Computed values

Crystal & Space group & Case & Method & Remark & Result \\
\hline
oxidative addition CuCl(g) + HCl(g) → CuHCl₂(g) & - & - & transition-state theory with Eckart tunneling on CCSD(T)//ωB97X-D3(BJ) & the same calculation in ωB97M-V missed its lab check on rates; needs a change of spin, so may be far slower; may be far slower at low pressure; a path in another spin may be far faster; its basis overbinds saddles with such heavy atoms, so the barrier is probably too low & log10 of the rate constant in cm³ molecule⁻¹ s⁻¹ (100 °C, triplet path, high-pressure limit) -46.8; log10 of the rate constant in cm³ molecule⁻¹ s⁻¹ (200 °C, triplet path, high-pressure limit) -39.3; log10 of the rate constant in cm³ molecule⁻¹ s⁻¹ (300 °C, triplet path, high-pressure limit) -34.3; log10 of the rate constant in cm³ molecule⁻¹ s⁻¹ (400 °C, triplet path, high-pressure limit) -30.8 \\
gaseous Zr(NHtBu)(OMe)3 & - & - & PBE0-D3(BJ) & - & dipole moment 0.14 D; HOMO energy -6.26 eV; computed HOMO-LUMO gap 5.94 eV; zero-point energy 685.2 kJ/mol; standard entropy at 298 K 609 J/(mol K); harmonic wavenumber of the strongest infrared band 1210 cm-1 \\
Al & Fm-3m & cleavage on the (111) plane, cut between atomic planes 2.30 Å apart & r2SCAN meta-GGA & - & traction (at a rigid opening of 1.05 Å) 8.85 GPa; traction (at a rigid opening of 1.4 Å) 5.87 GPa; traction (at a rigid opening of 1.9 Å) 3.36 GPa; traction (at a rigid opening of 2.6 Å) 1.57 GPa; traction (at a rigid opening of 3.6 Å) 0.46 GPa \\
heavily In-doped Si$_{3}$Ge (P-4m2) with 2.08% substitution on the Si sublattice (7.5×10²⁰ cm⁻³) & - & ordered alloy, periodic array of neutral dopants, site beside 2 Si and 2 Ge, at the undoped r2SCAN lattice, site symmetry mm2, no spin-orbit coupling & TASK on r2SCAN geometries & not checked against measurements; another form is close in energy, and other methods may prefer it & Fermi level below the valence band edge (undoped host with as many holes in jellium) 0.317 eV \\
manganese in the core of the Σ = 19 (116)[1$\bar{1}$0] symmetric tilt CSL boundary in bcc molybdenum & - & solute in place of Mo, solute density per area 3.27 nm⁻² & r2SCAN + Landauer transport & this method missed its lab check on pure metals' clean boundaries; what a magnetic solute adds depends strongly on the functional; the functionals differ on the solute's moment; may not be converged; the boundary changed form in its last relaxation & specific resistance of one spin channel alone (spin up) 1.60 fΩ m²; specific resistance of one spin channel alone (spin down) 1.41 fΩ m² \\
a-InGaZnO$_{4}$ obtained at a quenching rate of 3 K ps⁻¹ & - & 24 Zn atoms, pristine structure from quench run 4 & r2SCAN meta-GGA & such values missed their lab check; a learned potential made the glass & mean size of the quadrupole coupling C_Q of ⁶⁷Zn (over all) 22.1 MHz; mean size of the quadrupole coupling C_Q of ⁶⁷Zn (over the 22 bonded to 4 O) 22.6 MHz \\
a-InZnO (In:Zn = 1:1) & - & In atom (bonded to 5 O; 2.72 Å from the defect) at interstitial H (charge -1; as a hydroxyl; nearest metals Zn at 2.4 Å, Zn at 2.5 Å, In at 2.5 Å, In at 2.6 Å and In at 2.7 Å) & r2SCAN meta-GGA & not checked against measurements; a learned potential made the glass; it may ionize in a larger cell; metals trap two of the electrons, and in HSE06 such forms are almost never as stable as charge +1; includes a lasting rearrangement of the glass; without the cell's charged background, about 0.2 eV higher per unit of positive charge; with the core hole its sign may differ & initial-state In 1s binding-energy shift (relative to its element's mean in the defect-free film) 0.01 eV; initial-state In 1s binding-energy shift (relative to the same atom without the defect) -0.28 eV \\
Si substituting for Ti at the asymmetric 82° grain boundary (-1 3 -2)/(-1 0 1) in C54 TiSi2 & - & lowest arrangement found, 2.48 antisite atoms per nm², with a the shortest axis and c the longest & PBEsol + Landauer transport & the same calculation in r2SCAN missed its lab check on pure metals' clean boundaries & specific resistance 2.25 fΩ m²; mean electron reflection probability (incident from the (-1 3 -2) grain) 58.4 %; mean electron reflection probability (incident from the (-1 0 1) grain) 59.4 %; Landauer conductance per area 0.2617 ×10¹⁵ S/m² \\
Pca2₁ HfO$_{2}$ with Sc on 12.5% and Ta on 12.5% of the cation sites & - & no applied stress, one quasirandom Hf$_{24}$Sc$_{4}$Ta$_{4}$O$_{64}$ supercell, single-domain homogeneous reversal, Pbcm-mediated, O crossing from one side of the cation planes to the other & DFT-LDA & the same calculation in r2SCAN+rVV10 missed its lab check; real films switch at far lower fields & intrinsic coercive field from the path's steepest slope (forward) 19.5 MV/cm; intrinsic coercive field from the path's steepest slope (backward) 18.4 MV/cm \\
(2×1) Si$_{0.5}$Ge$_{0.5}$(100) with one hydrogen atom chemisorbed on each atom of the surface dimers & - & etch step (*GeH)(*Si)2SiF + HF(g) → (*GeH)(*Si)SiF2 + *SiH (HF breaking the Si-Si back bond), reacting Si initially bonded to F (1.62 Å), Si (2.35 Å), Si (2.36 Å) and Ge (2.46 Å), breaking the 2.36 Å bond, cell area 1.22 nm² & transition-state theory on r2SCAN+rVV10 & this method missed its lab check on barriers; one random arrangement of the alloy & log10 of the rate of crossing the barrier in s⁻¹ (from the gas at 1 Torr, per free site, 25 °C) -14.6; log10 of the rate of crossing the barrier in s⁻¹ (from the gas at 1 Torr, per free site, 250 °C) -7.0; log10 of the rate of crossing the barrier in s⁻¹ (from the gas at 1 Torr, per free site, 600 °C) -2.9; log10 of the rate constant of crossing the barrier in s⁻¹ (from the adsorbed state, 25 °C) -11.0; log10 of the rate constant of crossing the barrier in s⁻¹ (from the adsorbed state, 250 °C) -1.0; log10 of the rate constant of crossing the barrier in s⁻¹ (from the adsorbed state, 600 °C) 4.4 \\
superlattice of alternating rutile TiO$_{2}$ and HfO$_{2}$ layers in the (110) orientation & - & 2 then 2 cation planes per repeat, cell relaxed to zero stress and then held fixed, P$\bar{1}$ symmetry, axes referred to ideal rutile with a ≤ b, one domain, 0 K & r2SCAN+rVV10 with PBEsol's Born charges and ε∞ & this method missed its lab check; undoped rutile TiO2 comes out much too soft & lowest principal static permittivity 22.9; middle principal static permittivity 40.6; highest principal static permittivity 79.6 \\
first intermediate in the aqueous cleavage of the Si-O bond of Si(OH)3-OH by H2SO4 & - & 3 further explicit waters, etchant at 1 mol/L, its parts already together, associative path; at this point: adduct & B3LYP-D4/C-PCM & - & Si-O distance (bond to the leaving group) 1.653 Å \\